Relaxed structures from a DFT study of an adlayer of NiCp on Ni/Si-terminated NiSi(010) (axes b < a < c)

They can include metastable forms and reference structures, such as a clean host or a free molecule. Learned potentials proposed many of the starting structures, and made any amorphous part.

A slab (C40H40Ni68Si60), relaxed in rev-vdW-DF2 with the first 48 atoms held:
208
Lattice="15.2252 0 0 -4.7476 11.3801 0 0 0 27.5" pbc="T T F"
Ni 6.304 1.151 6
Ni 13.917 1.151 6
Ni 0.941 2.584 6
Ni 8.554 2.584 6
Si 3.21 2.788 6
Si 10.822 2.788 6
Si -1.292 3.429 6
Si 6.32 3.429 6
Ni 2.184 4.944 6
Ni 9.797 4.944 6
Ni 4.434 6.378 6
Ni 12.046 6.378 6
Si -0.91 6.582 6
Si 6.702 6.582 6
Si 2.2 7.222 6
Si 9.813 7.222 6
Ni -1.936 8.738 6
Ni 5.677 8.738 6
Ni 0.314 10.171 6
Ni 7.926 10.171 6
Si 2.582 10.375 6
Si 10.195 10.375 6
Si -1.92 11.015 6
Si 5.693 11.015 6
Si 4.785 0.365 7.682
Si 12.397 0.365 7.682
Si 0.283 1.005 7.682
Si 7.895 1.005 7.682
Ni 2.552 1.209 7.682
Ni 10.164 1.209 7.682
Ni 4.801 2.643 7.682
Ni 12.414 2.643 7.682
Si 0.665 4.158 7.682
Si 8.277 4.158 7.682
Si 3.775 4.798 7.682
Si 11.388 4.798 7.682
Ni -1.569 5.003 7.682
Ni 6.044 5.003 7.682
Ni 0.681 6.436 7.682
Ni 8.294 6.436 7.682
Si 4.157 7.952 7.682
Si 11.77 7.952 7.682
Si -0.345 8.592 7.682
Si 7.268 8.592 7.682
Ni 1.924 8.796 7.682
Ni 9.537 8.796 7.682
Ni -3.439 10.229 7.682
Ni 4.174 10.229 7.682
Ni 13.903 1.159 9.344
Si 3.155 2.771 9.327
Si 6.342 3.44 9.341
Ni 2.152 4.942 9.339
Ni 4.426 6.352 9.312
Si 6.667 6.594 9.311
Si 2.198 7.196 9.316
Si 9.824 7.206 9.328
Ni 5.662 8.729 9.345
Ni 0.309 10.164 9.348
Si 2.577 10.402 9.316
Ni 6.31 1.163 9.365
Ni 0.906 2.581 9.402
Ni 8.556 2.564 9.386
Si 10.825 2.771 9.379
Si -1.317 3.438 9.372
Ni 9.802 4.926 9.396
Ni 12.046 6.374 9.373
Si -0.898 6.576 9.372
Ni -1.925 8.723 9.401
Ni 7.902 10.159 9.418
Si 10.173 10.373 9.365
Si -1.918 11.012 9.353
Si 5.702 11.015 9.374
Ni 4.78 2.691 10.93
Ni 8.248 6.452 10.938
Ni 1.976 8.8 10.906
Si 4.797 0.413 10.978
Si 0.279 0.961 11.049
Si 0.659 4.212 11.047
Si 8.187 4.169 11.004
Si 3.791 4.813 10.961
Ni 6.075 5.001 11.04
Si 4.196 7.903 11.001
Si 11.732 7.949 11.045
Ni 9.496 8.745 11.038
Ni -3.44 10.215 11.024
Ni 4.154 10.21 11.004
Si 12.507 0.409 11.062
Si 7.887 0.915 11.068
Ni 2.588 1.187 11.066
Ni 10.136 1.165 11.088
Ni 12.403 2.681 11.092
Si 11.386 4.845 11.111
Ni -1.558 5.023 11.079
Ni 0.685 6.489 11.091
Si 7.193 8.534 11.083
Si -0.307 8.603 11.083
Ni 6.238 1.293 12.495
Ni 0.955 2.566 12.497
Si 10.545 2.939 12.546
Ni 2.188 5.006 12.539
Ni 7.811 10.134 12.54
Ni 0.501 10.219 12.487
Si -1.686 10.818 12.508
Ni 8.331 2.6 12.584
Si -1.201 3.361 12.633
Ni 9.614 4.945 12.568
Ni 4.482 6.266 12.599
Ni 12.018 6.411 12.63
Si 9.843 7.159 12.638
Si 2.369 7.292 12.624
Ni -1.995 8.632 12.635
Ni 5.571 8.631 12.647
Si 10.075 10.273 12.642
Si 3.178 2.925 12.654
Si -0.909 6.589 12.74
Ni 14.085 1.071 12.832
Si 6.769 6.606 12.835
Si 2.808 9.793 12.938
Si 5.472 10.876 12.878
Si 5.753 3.606 12.952
Ni 11.684 1.148 13.111
Ni 1.223 0.173 13.437
Ni 3.932 4.313 14.246
Ni 8.485 6.603 14.295
H 3.996 0.893 14.362
Ni 1.977 11.3 14.386
Ni 6.944 2.505 14.5
C 13.608 3.46 14.574
Ni 4.224 10.255 14.643
C 14.147 2.082 14.733
Ni -1.574 7.139 14.705
C 12.195 3.365 14.843
H 10.721 8.297 14.763
C 13.037 1.212 14.933
H 11.527 4.221 14.887
H -1.064 4.337 14.916
H 1.546 5.983 14.853
H -0.238 9.661 14.882
C 4.793 0.501 14.986
C 11.832 2.017 15.035
H 4.006 7.087 14.997
H -0.065 1.884 15.078
H 9.685 3.477 15.182
C 9.883 7.768 15.219
H 5.786 8.088 15.178
H 8.2 9.249 15.174
H 13.166 0.215 15.343
C 2.435 5.515 15.269
H -2.507 10.461 15.25
C 0.3 10.515 15.282
H 6.806 10.583 15.291
H 10.872 1.684 15.424
H 7.26 4.401 15.441
C 3.742 6.103 15.361
C 8.583 8.293 15.515
C -3.24 11.245 15.479
C 5.362 8.914 15.741
C 5.685 1.315 15.762
H 10.842 5.835 15.824
C 5.916 10.245 15.804
H 2.853 1.636 15.897
C 2.479 4.252 15.906
C 9.98 6.484 15.864
H 5.501 2.364 15.99
H 1.658 3.545 15.979
C 9.08 3.322 16.066
C 7.661 3.597 16.08
C 4.576 5.207 16.09
H 0.808 7.839 16.125
H 10.237 9.921 16.06
C 1.97 1.071 16.164
C 1.378 10.475 16.226
C -4.422 10.825 16.238
H 0.002 5.283 16.252
C -0.646 6.151 16.32
C -0.214 7.513 16.295
C 3.793 4.059 16.419
H 5.612 5.383 16.363
C 7.924 7.354 16.357
C 6.521 0.427 16.513
C -2.046 6.134 16.592
C 8.803 6.265 16.598
C -1.35 8.327 16.57
H 12.578 5.24 16.729
C -2.473 7.48 16.741
C 4.322 8.85 16.713
H -1.373 9.405 16.683
H 1.809 9.58 16.655
H 6.945 7.476 16.81
C 5.189 10.976 16.779
H 4.103 3.213 17.026
H 11.752 7.82 16.987
H 3.716 7.98 16.951
H 10.087 0.633 17.062
H 7.296 0.759 17.196
C 1.113 1.358 17.204
C 0.095 0.339 17.253
C 9.482 2.973 17.342
H 8.599 5.429 17.256
C 4.241 10.102 17.353
C 7.238 3.441 17.459
H 10.496 2.729 17.662
H 1.19 2.202 17.89
H 6.237 3.607 17.854
H 14.509 0.29 17.98
C 8.333 3.049 18.207
H 3.55 10.356 18.155
H 8.336 2.846 19.278

A slab (C40H40Ni68Si60), relaxed in rev-vdW-DF2 with the first 48 atoms held:
208
Lattice="15.2252 0 0 -4.7476 11.3801 0 0 0 27.5" pbc="T T F"
Ni 6.304 1.151 6
Ni 13.917 1.151 6
Ni 0.941 2.584 6
Ni 8.554 2.584 6
Si 3.21 2.788 6
Si 10.822 2.788 6
Si -1.292 3.429 6
Si 6.32 3.429 6
Ni 2.184 4.944 6
Ni 9.797 4.944 6
Ni 4.434 6.378 6
Ni 12.046 6.378 6
Si -0.91 6.582 6
Si 6.702 6.582 6
Si 2.2 7.222 6
Si 9.813 7.222 6
Ni -1.936 8.738 6
Ni 5.677 8.738 6
Ni 0.314 10.171 6
Ni 7.926 10.171 6
Si 2.582 10.375 6
Si 10.195 10.375 6
Si -1.92 11.015 6
Si 5.693 11.015 6
Si 4.785 0.365 7.682
Si 12.397 0.365 7.682
Si 0.283 1.005 7.682
Si 7.895 1.005 7.682
Ni 2.552 1.209 7.682
Ni 10.164 1.209 7.682
Ni 4.801 2.643 7.682
Ni 12.414 2.643 7.682
Si 0.665 4.158 7.682
Si 8.277 4.158 7.682
Si 3.775 4.798 7.682
Si 11.388 4.798 7.682
Ni -1.569 5.003 7.682
Ni 6.044 5.003 7.682
Ni 0.681 6.436 7.682
Ni 8.294 6.436 7.682
Si 4.157 7.952 7.682
Si 11.77 7.952 7.682
Si -0.345 8.592 7.682
Si 7.268 8.592 7.682
Ni 1.924 8.796 7.682
Ni 9.537 8.796 7.682
Ni -3.439 10.229 7.682
Ni 4.174 10.229 7.682
Ni 13.903 1.146 9.34
Si 3.18 2.79 9.331
Ni 2.166 4.975 9.325
Ni 4.419 6.375 9.325
Ni 12.043 6.379 9.347
Si 6.678 6.574 9.345
Ni 0.321 10.157 9.345
Si 2.573 10.357 9.324
Si -1.908 10.986 9.347
Ni 6.309 1.149 9.355
Ni 0.921 2.587 9.372
Ni 8.55 2.57 9.39
Si 10.815 2.778 9.374
Si -1.319 3.436 9.361
Si 6.32 3.433 9.357
Ni 9.789 4.941 9.388
Si -0.905 6.583 9.358
Si 9.787 7.224 9.375
Si 2.185 7.252 9.367
Ni -1.919 8.715 9.428
Ni 5.664 8.713 9.365
Ni 7.916 10.138 9.402
Si 10.183 10.331 9.375
Si 5.712 11.007 9.362
Si 0.339 0.913 10.938
Si 4.86 0.389 11.03
Si 12.427 0.392 11.011
Si 7.912 0.918 11.008
Ni 2.613 1.184 11
Ni 4.784 2.684 10.98
Si 8.181 4.181 10.999
Si 0.613 4.256 10.955
Si 3.783 4.82 10.957
Ni 8.236 6.448 11.021
Si 11.71 7.9 11.047
Ni 4.186 10.212 10.976
Ni 10.191 1.158 11.093
Ni 12.411 2.675 11.064
Si 11.39 4.857 11.076
Ni -1.588 5.047 11.069
Ni 6.044 4.984 11.066
Ni 0.668 6.504 11.072
Si 4.166 7.888 11.061
Si 7.222 8.546 11.08
Si -0.275 8.637 11.109
Ni 1.982 8.829 11.077
Ni 9.526 8.751 11.149
Ni -3.453 10.167 11.056
Ni 0.915 2.595 12.347
Ni 6.321 1.232 12.547
Ni 8.439 2.558 12.464
Ni 9.669 4.936 12.524
Ni 2.137 4.981 12.474
Ni 7.827 10.16 12.536
Si -1.69 10.832 12.451
Ni 14.054 1.046 12.559
Si 3.121 2.865 12.616
Si 10.63 2.941 12.573
Si -1.193 3.375 12.59
Ni -1.99 8.622 12.569
Ni 5.599 8.641 12.632
Ni 4.418 6.22 12.678
Ni 11.969 6.411 12.702
Si 2.323 7.242 12.709
Si 9.805 7.158 12.747
Ni 0.436 10.224 12.696
Si -0.929 6.579 12.751
Si 6.664 6.61 12.789
Si 2.714 10.425 12.773
Si 10.08 10.259 12.855
Si 5.56 10.89 12.896
Si 5.557 3.646 13.07
Ni 1.262 0.396 13.195
Ni 11.758 1.176 13.212
Ni 8.343 6.327 14.213
Ni 7.06 2.65 14.347
Ni 3.639 4.255 14.275
H -0.035 9.616 14.365
Ni 4.199 10.05 14.408
C 13.638 3.269 14.464
Ni 6.783 0.121 14.641
C 13.363 1.788 14.58
H 10.956 8.815 14.617
H 14.186 1.079 14.711
Ni -1.704 7.191 14.677
C 10.699 9.876 14.784
H 1.019 5.427 14.902
H -2.34 10.389 14.945
H -0.657 3.565 14.98
C 12.429 3.891 15.02
H 9.275 4.21 15.028
H 12.225 4.953 14.956
C 0.493 10.369 15.014
C -3.356 10.762 15.062
H 3.813 0.733 15.179
H 9.589 1.499 15.179
C 12.128 1.619 15.256
C 1.918 5.004 15.346
H 5.232 7.833 15.288
H 6.66 10.104 15.312
C 8.573 3.494 15.45
H 7.838 8.231 15.445
C 8.751 2.083 15.541
H 1.45 2.817 15.469
C 11.623 2.942 15.57
H 3.237 6.803 15.594
C 4.535 0.08 15.668
C 2.133 3.639 15.675
C 3.088 5.737 15.732
H 10.294 7.045 15.681
H 11.832 0.706 15.767
C 9.71 10.243 15.78
C 4.983 8.716 15.88
H 2.005 8.942 15.87
H 8.716 9.817 15.87
C 5.754 9.938 15.894
C 7.308 3.817 16.032
C 8.068 7.327 16.009
C 1.397 9.826 16.015
C 1.039 0.211 16.14
H 6.902 4.817 16.12
C 7.624 1.526 16.221
H 10.73 3.143 16.15
C 9.389 6.777 16.219
C 3.431 3.523 16.258
C 4.014 4.827 16.311
C -0.419 7.32 16.344
H 0.66 7.383 16.262
H -0.776 5.105 16.422
C -1.178 6.112 16.42
C 6.729 2.615 16.504
C -1.329 8.408 16.464
H -1.087 9.459 16.5
H 1.706 0.919 16.631
H 3.873 2.6 16.616
C -2.546 6.47 16.597
C -2.638 7.881 16.61
C 10.199 11.281 16.558
H 7.636 0.552 16.706
H 4.979 5.092 16.732
H 11.857 5.78 16.733
H 11.68 8.459 16.762
C 4.893 0.076 17.023
H 5.795 2.53 17.043
C 7.264 6.909 17.133
C 4.183 8.723 17.058
C 5.389 10.663 17.067
C 1.118 10.452 17.241
H 6.235 7.206 17.31
H 10.534 0.247 17.383
H 14.396 0.402 17.355
C 9.346 6.014 17.399
H 3.499 7.939 17.377
H 4.507 0.745 17.793
H 10.167 5.445 17.834
C 4.438 9.91 17.771
C 8.051 6.127 17.969
H 1.588 10.217 18.194
H 3.975 10.199 18.713
H 7.726 5.657 18.896

A slab (C40H40Ni68Si60), relaxed in rev-vdW-DF2 with the first 48 atoms held:
208
Lattice="15.2252 0 0 -4.7476 11.3801 0 0 0 27.5" pbc="T T F"
Ni 6.304 1.151 6
Ni 13.917 1.151 6
Ni 0.941 2.584 6
Ni 8.554 2.584 6
Si 3.21 2.788 6
Si 10.822 2.788 6
Si -1.292 3.429 6
Si 6.32 3.429 6
Ni 2.184 4.944 6
Ni 9.797 4.944 6
Ni 4.434 6.378 6
Ni 12.046 6.378 6
Si -0.91 6.582 6
Si 6.702 6.582 6
Si 2.2 7.222 6
Si 9.813 7.222 6
Ni -1.936 8.738 6
Ni 5.677 8.738 6
Ni 0.314 10.171 6
Ni 7.926 10.171 6
Si 2.582 10.375 6
Si 10.195 10.375 6
Si -1.92 11.015 6
Si 5.693 11.015 6
Si 4.785 0.365 7.682
Si 12.397 0.365 7.682
Si 0.283 1.005 7.682
Si 7.895 1.005 7.682
Ni 2.552 1.209 7.682
Ni 10.164 1.209 7.682
Ni 4.801 2.643 7.682
Ni 12.414 2.643 7.682
Si 0.665 4.158 7.682
Si 8.277 4.158 7.682
Si 3.775 4.798 7.682
Si 11.388 4.798 7.682
Ni -1.569 5.003 7.682
Ni 6.044 5.003 7.682
Ni 0.681 6.436 7.682
Ni 8.294 6.436 7.682
Si 4.157 7.952 7.682
Si 11.77 7.952 7.682
Si -0.345 8.592 7.682
Si 7.268 8.592 7.682
Ni 1.924 8.796 7.682
Ni 9.537 8.796 7.682
Ni -3.439 10.229 7.682
Ni 4.174 10.229 7.682
Si 3.158 2.784 9.314
Si -1.314 3.429 9.349
Si 6.339 3.425 9.335
Ni 2.154 4.973 9.318
Ni 4.43 6.366 9.304
Ni 12.044 6.387 9.345
Si 6.688 6.593 9.331
Si 2.199 7.234 9.332
Ni 5.671 8.716 9.348
Si 2.584 10.387 9.325
Si -1.91 10.99 9.347
Ni 6.316 1.149 9.356
Ni 13.907 1.141 9.354
Ni 8.534 2.543 9.418
Ni 0.909 2.575 9.379
Si 10.803 2.769 9.381
Ni 9.79 4.94 9.393
Si -0.898 6.601 9.353
Si 9.787 7.234 9.38
Ni -1.913 8.722 9.436
Ni 7.915 10.147 9.416
Ni 0.327 10.165 9.351
Si 10.187 10.329 9.392
Si 5.701 11.003 9.368
Ni 4.758 2.725 10.922
Si 3.779 4.814 10.927
Si 4.885 0.437 11.017
Si 12.454 0.397 11.043
Si 0.314 0.913 10.995
Ni 2.617 1.175 11.003
Si 8.169 4.176 10.993
Si 0.625 4.259 10.951
Ni 6.05 5.002 11
Ni -1.575 5.061 11.034
Ni 8.24 6.458 11.007
Si 4.195 7.854 11.027
Si 11.707 7.907 11.046
Ni 2 8.812 10.991
Ni 4.168 10.181 11.002
Ni 10.122 1.129 11.081
Ni 12.425 2.675 11.06
Si 11.396 4.864 11.07
Ni 0.688 6.521 11.076
Si 7.213 8.563 11.096
Si -0.257 8.668 11.13
Ni -3.442 10.171 11.074
Si 7.814 0.819 11.169
Ni 9.53 8.764 11.18
Ni 0.945 2.612 12.357
Si -1.591 10.794 12.418
Ni 8.418 2.541 12.47
Si 10.599 2.934 12.483
Ni 9.652 4.927 12.508
Ni 2.154 4.966 12.472
Ni 6.166 1.486 12.566
Si 3.162 2.855 12.631
Si -1.177 3.384 12.556
Ni 4.465 6.175 12.645
Ni -1.991 8.61 12.58
Ni 7.835 10.165 12.556
Ni 14.081 1.096 12.715
Ni 11.977 6.404 12.692
Si -0.918 6.581 12.704
Si 2.358 7.211 12.691
Ni 5.559 8.627 12.654
Ni 0.609 10.333 12.668
Si 6.703 6.613 12.784
Si 9.808 7.152 12.754
Si 10.094 10.279 12.926
Si 5.522 10.885 12.869
Si 2.99 9.609 13.029
Ni 11.715 1.169 13.132
Si 5.582 3.786 13.066
Ni 1.346 0.373 13.16
Ni 7.161 0.072 14.115
Ni 8.379 6.254 14.218
Ni 3.658 4.282 14.273
Ni 7.114 2.826 14.367
H 0.122 9.903 14.358
C 13.745 3.513 14.524
Ni -1.652 7.117 14.645
Ni 4.555 9.919 14.643
C 14.089 2.08 14.674
H 11.008 8.833 14.696
C 12.344 3.631 14.806
H -0.79 4.313 14.796
H 11.797 4.572 14.823
H -2.245 10.413 14.837
C 12.872 1.373 14.908
H 1.108 5.552 14.889
C 10.783 9.901 14.87
C 0.729 10.679 14.938
H 3.996 1.022 15.031
H -0.156 1.735 14.987
C 11.803 2.348 14.992
H 7.25 9.499 15.034
H 9.591 3.976 15.142
C -3.248 10.779 15.052
H 9.351 1.234 15.23
H 12.849 0.38 15.343
C 1.997 5.123 15.344
H 10.834 2.172 15.436
H 3.368 6.887 15.444
H 5.624 7.388 15.441
C 8.756 3.401 15.523
H 10.613 6.409 15.527
H 8.573 8.132 15.461
C 4.616 0.316 15.581
C 8.651 1.979 15.59
H 1.463 2.965 15.614
C 6.332 9.509 15.615
C 2.179 3.773 15.743
C 3.195 5.84 15.662
C 5.451 8.396 15.805
H 2.023 9.131 15.928
C 9.9 10.268 15.965
C 7.56 3.956 16.076
C 8.58 7.218 16.051
H 0.756 7.57 16.119
C 1.37 9.982 16.062
C 1.264 0.214 16.169
C 7.41 1.656 16.201
H 7.349 5.012 16.215
C 9.757 6.396 16.197
C -0.305 7.402 16.248
H 8.931 9.83 16.181
C 3.486 3.649 16.301
C 4.112 4.933 16.263
C -1.321 8.394 16.338
H -1.176 9.466 16.31
C 5.77 10.638 16.283
H 10.959 0.244 16.368
C -0.927 6.128 16.402
H 7.095 0.668 16.512
C 6.733 2.878 16.483
H -0.411 5.176 16.477
C -2.567 7.734 16.539
H 1.981 0.914 16.593
H 5.106 5.183 16.625
C -2.32 6.334 16.578
C 4.362 8.848 16.597
H 3.905 2.731 16.696
H 11.694 8.21 16.689
C 10.47 11.286 16.709
H 12.177 5.555 16.765
C 4.747 0.203 16.942
C 4.544 10.231 16.87
H 5.786 2.959 16.996
H 3.547 8.237 16.974
C 0.931 10.521 17.244
C 7.819 7.066 17.273
C 9.672 5.739 17.428
H 6.9 7.588 17.522
H 3.882 10.856 17.462
H 14.757 0.392 17.569
H 4.246 0.81 17.698
H 10.382 5.015 17.827
C 8.491 6.174 18.095
H 1.207 10.191 18.246
H 8.163 5.841 19.079

A slab (C45H45Ni69Si60), relaxed in rev-vdW-DF2 with the first 48 atoms held:
219
Lattice="15.2252 0 0 -4.7476 11.3801 0 0 0 27.5" pbc="T T F"
Ni 6.304 1.151 6
Ni 13.917 1.151 6
Ni 0.941 2.584 6
Ni 8.554 2.584 6
Si 3.21 2.788 6
Si 10.822 2.788 6
Si -1.292 3.429 6
Si 6.32 3.429 6
Ni 2.184 4.944 6
Ni 9.797 4.944 6
Ni 4.434 6.378 6
Ni 12.046 6.378 6
Si -0.91 6.582 6
Si 6.702 6.582 6
Si 2.2 7.222 6
Si 9.813 7.222 6
Ni -1.936 8.738 6
Ni 5.677 8.738 6
Ni 0.314 10.171 6
Ni 7.926 10.171 6
Si 2.582 10.375 6
Si 10.195 10.375 6
Si -1.92 11.015 6
Si 5.693 11.015 6
Si 4.785 0.365 7.682
Si 12.397 0.365 7.682
Si 0.283 1.005 7.682
Si 7.895 1.005 7.682
Ni 2.552 1.209 7.682
Ni 10.164 1.209 7.682
Ni 4.801 2.643 7.682
Ni 12.414 2.643 7.682
Si 0.665 4.158 7.682
Si 8.277 4.158 7.682
Si 3.775 4.798 7.682
Si 11.388 4.798 7.682
Ni -1.569 5.003 7.682
Ni 6.044 5.003 7.682
Ni 0.681 6.436 7.682
Ni 8.294 6.436 7.682
Si 4.157 7.952 7.682
Si 11.77 7.952 7.682
Si -0.345 8.592 7.682
Si 7.268 8.592 7.682
Ni 1.924 8.796 7.682
Ni 9.537 8.796 7.682
Ni -3.439 10.229 7.682
Ni 4.174 10.229 7.682
Ni 0.946 2.576 9.346
Si 10.802 2.755 9.346
Si -1.276 3.432 9.345
Ni 12.045 6.383 9.347
Si -0.934 6.58 9.329
Si 2.234 7.178 9.305
Si 9.804 7.199 9.348
Ni -1.954 8.743 9.324
Si 10.169 10.39 9.326
Si -1.918 11.03 9.349
Ni 6.295 1.158 9.375
Ni 13.921 1.153 9.365
Ni 8.536 2.568 9.357
Si 3.222 2.768 9.356
Si 6.293 3.448 9.399
Ni 2.198 4.912 9.383
Ni 9.788 4.923 9.401
Ni 4.438 6.358 9.403
Si 6.687 6.551 9.37
Ni 5.657 8.721 9.378
Ni 0.3 10.181 9.357
Ni 7.899 10.164 9.381
Si 2.588 10.406 9.351
Si 5.645 11.009 9.374
Si 11.511 4.782 10.946
Ni 1.891 8.777 10.881
Si 4.749 0.376 11.03
Si 12.349 0.399 10.981
Ni 12.434 2.648 10.998
Si 8.231 4.134 11.015
Si 0.644 4.151 11.015
Ni 0.676 6.449 10.966
Ni 8.263 6.456 11.044
Si 11.749 7.994 11.012
Si 7.258 8.537 11.036
Si -0.379 8.558 10.98
Ni 9.539 8.793 10.995
Ni -3.44 10.258 10.954
Si 0.302 1.019 11.064
Si 7.892 0.996 11.06
Ni 2.569 1.232 11.075
Ni 10.163 1.211 11.123
Ni 4.786 2.645 11.098
Si 3.797 4.764 11.06
Ni -1.498 5.014 11.054
Si 4.093 7.989 11.07
Ni 4.146 10.25 11.111
Ni 6.065 4.958 11.187
Ni 9.871 4.965 12.338
Ni 13.84 1.118 12.539
Ni 2.121 4.957 12.533
Ni 12.019 6.404 12.518
Ni 0.2 10.105 12.509
Ni 7.922 10.16 12.467
Ni 6.276 1.005 12.581
Ni 0.93 2.618 12.598
Ni 8.491 2.553 12.603
Si 10.825 2.908 12.642
Ni 4.304 6.379 12.557
Ni -1.972 8.701 12.59
Ni 5.655 8.733 12.602
Si 2.434 10.279 12.636
Si 10.21 10.345 12.635
Si -1.268 3.38 12.696
Si -0.835 6.723 12.698
Si 9.848 7.203 12.678
Si 2.118 7.256 12.718
Si -1.929 10.984 12.676
Si 5.777 10.986 12.732
Si 3.221 2.783 12.79
Si 6.557 6.699 12.762
Si 6.205 3.219 12.867
Ni 7.674 4.875 13.308
Ni -1.705 5.151 13.999
Ni 1.702 8.867 14.205
Ni -3.354 10.181 14.175
Ni 9.651 3.663 14.414
C 8.952 7.516 14.44
Ni 2.329 3.699 14.545
H 8.671 8.585 14.476
Ni 9.161 10.979 14.475
H 8.73 0.8 14.59
C 7.806 6.528 14.577
Ni 6.76 10.162 14.571
H 0.32 1.845 14.726
Ni 7.223 2.926 14.906
H 3.998 10.275 14.919
H 4.045 0.091 14.95
H 0.807 6.033 14.999
H -1.408 8.867 14.97
H 5.255 5.213 15.067
H 6.945 6.914 15.146
H 11.074 1.671 15.224
C -0.319 1.18 15.296
C 8.879 1.569 15.345
H 12.916 2.176 15.256
C 8.414 5.347 15.288
H -2.64 6.864 15.307
C 3.124 9.774 15.323
H -0.356 3.667 15.408
H 11.808 4.27 15.44
C 9.96 7.07 15.399
C 1.26 5.189 15.505
H 3.868 7.668 15.506
H 1.554 11.379 15.533
C 13.524 1.339 15.577
C 10.182 2.149 15.627
H 4.949 2.598 15.571
H 5.521 8.668 15.635
C -1.886 9.639 15.59
C 0.643 3.926 15.726
H 10.817 7.681 15.68
C 3.074 8.389 15.676
C 1.872 10.358 15.724
C -1.312 10.978 15.707
C 9.685 5.803 15.837
C -2.118 6.074 15.849
C -4.599 11.366 15.935
C 5.483 4.709 16.006
C 12.668 4.703 15.957
H 7.763 4.782 15.967
C 5.62 3.261 16.137
C 2.552 5.139 16.1
H 3.29 5.924 16.12
H -3.56 11.157 16.143
C 1.837 8.153 16.346
C 6.093 9.318 16.314
C 13.107 0.211 16.358
C 1.108 9.36 16.377
C 8.043 1.79 16.48
C 1.546 3.106 16.464
H 10.245 5.269 16.599
C 9.503 10.756 16.567
C 2.719 3.86 16.699
H 12.128 0.081 16.815
H 7.21 1.157 16.76
H 1.372 2.095 16.815
H 1.52 7.223 16.801
H 7.816 7.92 16.827
H 0.137 9.497 16.838
C -1.229 6.318 16.937
C -2.425 9.331 16.891
H 4.574 10.903 16.931
C 3.211 0.065 16.997
C 10.1 2.7 16.97
C 13.279 4.161 17.122
H -0.738 7.265 17.142
C 7.138 8.714 17.134
C 5.656 5.298 17.238
H -2.893 8.395 17.186
H 9.521 9.845 17.154
C 5.417 10.272 17.192
H 3.575 3.532 17.278
H 3.513 1.036 17.387
C 8.832 2.514 17.459
H 13.179 3.139 17.484
H 10.915 3.196 17.492
H 5.656 6.367 17.455
C 5.777 3.038 17.588
C -1.147 5.157 17.715
C -2.215 10.425 17.73
H 5.83 2.064 18.073
C 5.823 4.251 18.222
H 8.462 2.845 18.427
C 7.112 9.296 18.382
C 6.052 10.272 18.414
H -0.531 5.027 18.604
H -2.533 10.499 18.77
H 7.777 9.057 19.212
H 5.953 4.412 19.292
H 5.8 10.908 19.261
